Calculated properties

With r2SCAN+rVV10, we obtain for BF3 over Mo(110) half covered by a (2×1) O adlayer in threefold hollows (coverage 0.89 per nm², intact) a Bader charge on the adsorbate (net, positive for electron loss) of -0.01 e and a change in surface work function due to the adsorbate of 0.65 eV. Calculations on an extra H atom at an interstitial site in a stack of amorphous HfO2 between Ti3AlC(001) electrodes (9.2 Å from the electrode's outer plane at interface 1, in the amorphous HfO2, 7.2×10¹³ per cm²) with HSE06 hybrid DFT (remark: one site in one model; run without spin) yield a defect charge state in electronic equilibrium with the electrode of -1 e, a number of electrons the electrode gains from the defect, from Bader analysis of -0.10, a d(H–Hf), shortest bond of the H atom of 2.03 Å and a net Bader charge of the H atom of -0.60 e. With scalar-relativistic Hartree-Fock, we obtain for the V + Pt system (two neutral atoms in free space) (lowest electronic state found, relative to the separate atoms) (remark: not checked against measurements; lacks spin-orbit coupling, which matters here) an interaction energy at a separation of 1 Å of 147.6 eV, an interaction energy at a separation of 1.1 Å of 91.44 eV, an interaction energy at a separation of 1.2 Å of 57.13 eV, an interaction energy at a separation of 1.3 Å of 35.45 eV, an interaction energy at a separation of 1.4 Å of 22.13 eV and an interaction energy at a separation of 1.5 Å of 13.93 eV. With HSE06 ΔSCF on r2SCAN geometries, we obtain for a scandium–oxygen divacancy in cubic Sc2O3 [Ia-3] (charge -1, on the Sc site with 6 O at 2.08 to 2.16 Å, atom: Sc with 6 O at 1.99 to 2.23 Å, 3.1 Å from the defect) (remark: such values missed their lab check, which had only other elements) a Sc 2p BE shift referenced to the same crystallographic site in the pristine host of -0.80 eV and a Sc 2p core-level binding energy shift relative to the average over Sc sites in the perfect crystal of -0.71 eV. With HISS, we obtain for O interstitial near the amorphous SiO2/amorphous InGaZnO4 interface (1.6 Å into the amorphous SiO2 from interface 2, bonded to 2 O at charge +2, bonded to 2 Si at charge -2) (remark: one site in one model; not converged with the cell's size; its depth differs with its charge; the same calculation in HSE06 missed its lab check) an effective correlation energy U_eff at charge state +1 of 0.45 eV. With optB88-vdW//r2SCAN+rVV10, we obtain for tricarbonyl(trimethylenemethane)ruthenium adsorbed on a full inhibitor layer of 3-hexyne (bound by hexyne + H* → C6H11*; 2.5 per nm²) on amorphous HfO2 surface bearing 6.7 OH groups per nm² (1.19 nm² cell) (remark: not checked against measurements; one patch of a glass that a learned potential made) a non-dissociative adsorption energy (negative if bound) of -0.79 eV. With HSE06 (partly with r2SCAN force constants) + T-matrix and Boltzmann transport, we obtain for a C-for-O substitution in monoclinic Ga2O3 (threefold (two tetrahedral Ga neighbors) O site, charge +4, C relaxed off the site, like an interstitial beside a vacancy, no free-carrier scattering, 1e20 defects/cm³, averaged over directions) (remark: the same calculation in r2SCAN missed its lab check on dopants that give free carriers; rough, as an atom is too loosely held to be harmonic) a κ_lat at 300 K with the defects modeled as pure mass disorder of 16.2 W/m-K. With LAK + Landauer transport, we obtain for substitutional B (Si site) at the (011) twin boundary of NiSi in the MnP structure (3.01 solute atoms per nm²) (remark: the same calculation in r2SCAN missed its lab check on pure metals' clean boundaries; may not be converged) an increase in resistance-area product over the clean boundary of 0.060 fΩ m², a specific resistance of 1.94 fΩ m², a mean reflection coefficient for electrons of 52.1 % and a Landauer conductance per unit area of 0.2681 ×10¹⁵ S/m². With harmonic transition-state theory on optB88-vdW//rev-vdW-DF2, we obtain for the reaction SiH3SiH2SiH2* → SiH3SiH2* + SiH2* on Si/Ti-terminated C54-TiSi2(131) (axes a < b < c) (remark: the same calculation in rev-vdW-DF2 missed its lab check on barriers; an adsorbate has partly split; the barrier may be too low, as DFT didn't follow the whole path) a 300 °C reverse rate constant per site at unit coverages, log10(k/s⁻¹) of 1.8. Calculations on the Br + Cd system (two neutral atoms in free space) (lowest electronic state found, classical scattering by the repulsive part of the potential, Cd striking Br at rest, by laboratory energy) with scalar-relativistic r2SCAN (remark: not checked against measurements) yield a nuclear stopping cross section at 241 eV of 552 eV Å², a nuclear stopping cross section at 722 eV of 1060 eV Å², a nuclear stopping cross section at 2407 eV of 1990 eV Å² and a nuclear stopping cross section at 7221 eV of 3110 eV Å². With rev-vdW-DF2, we obtain for NH2 adlayer on the Al/Rh-terminated RhAl(110) surface (1.01 nm² cell) a work function Φ at 1.0 nm⁻² of 4.63 eV, a mean Bader charge per adsorbate at 1.0 per nm² of -0.63 e, a work function Φ at 4.0 nm⁻² of 3.85 eV, a mean Bader charge per adsorbate at 4.0 per nm² of -0.66 e, a work function Φ at 5.9 nm⁻² of 3.31 eV and a mean Bader charge per adsorbate at 5.9 per nm² of -0.66 e. Calculations on bis(dimethylamino)dimethylsilane adsorbed on amorphous Si3N4, surface groups: 4.3 NH2/nm² + 4.3 NH/nm² (1.16 nm² cell, gas at 10 Pa) with transition-state theory on optB88-vdW//r2SCAN+rVV10 (remark: not checked against measurements; one patch of a glass that a learned potential made; the slab has a lower form) yield a log₁₀ of the equilibrium fractional surface coverage of the undissociated molecule at 250 °C, reactions excluded of -6.1.